formula & symmetry & system & functional & remark & result \\
\hline
InAl2Fe9 & P-3m1 & - & MACE-MPA-0 (machine-learned potential) & - & lowest optical-branch frequency at the BZ center (negative for an imaginary mode) 90.26 cm⁻¹ \\
Cs2GeCl5Br & I4mm & +3% uniaxial deformation along [001] & r2SCAN meta-GGA & - & hole effective mass m_h* harmonically averaged over directions 1.612 m_0; E_strain 0.844 meV per atom; uniaxial tensile stress (negative in compression) 0.360 GPa \\
MgMnSe2 & P-4m2 & +1% biaxial strain in the (001) plane & AM05 & - & CBM effective mass 1.91 m_0 \\
CuPt5 & Amm2 & - & SevenNet-l3i5 (machine-learned potential) & - & K_0 207 GPa \\
NiTe2 & P63/mmc & - & vdW-DF3-opt2 & doubtful: it includes the strain energy of another functional's geometry & E − E(R-3m) 72.94 meV per atom \\
ZrHf4S6Se4 & P3m1 & external pressure of 2 GPa & HSE06+D3 & - & CBM effective mass 0.57 m_0 \\
MoNb2HfC4 & C2/m & +1.5% uniaxial deformation along [001] & LAK & - & DOS near E_F (about ±0.2 eV) 0.391 states/eV per atom \\
CdMgTe2 & P4/mmm & - & HISS & - & DOS near E_F (about ±0.2 eV) 0.189 states/eV per atom; mean carrier speed at the Fermi energy 3.469 10⁵ m/s; modulus of rigidity (Hill average) 29.62 GPa; Young's modulus (Voigt–Reuss–Hill average) 75.21 GPa; elastic stiffness constant C11 93.08 GPa; elastic stiffness constant C12 34.84 GPa \\
FeIr3 & Pm-3m & +0.75% uniaxial strain along [110] & PET-OMat-S (machine-learned potential) & - & volume per atom 14.0 Å³/atom \\
SrZnO2 & R-3m & - & DFT (PBEsol) & - & static dielectric constant 6.9 \\
CdAlPTe & R3m & - & HSE12 & - & volume per atom 26.5 Å³/atom \\
Tl2ScYS4 & P2/m & - & mBJ & doubtful & CBM effective mass 1.20 m_0 \\